compound; space group; system; functional; nearest-neighbor Zn-S distance (charge state 0) [angstrom]; Zn displacement from the ideal lattice site, charge state 0 [angstrom]; nearest-neighbor Zn-S distance (charge state -1) [angstrom]; Zn displacement from the ideal lattice site, charge state -1 [angstrom]
2H-WS2; P63/mmc, no. 194; substitutional zinc impurity at the tungsten site (ZnW); HSE06; 2.47; 0.12; 2.46; 0.07